{"formula": "cubic Laves phase TaCr2", "xc": "HSE03", "D(E) averaged from about 0.4 eV below to about 0.4 eV above E_F [states/eV per atom]": 0.690}
{"formula": "Au6Si", "sg": "P4/mmm, no. 123", "xc": "HSE06 hybrid DFT", "D(E) averaged from about 0.4 eV below to about 0.4 eV above E_F [states/eV per atom]": 0.271}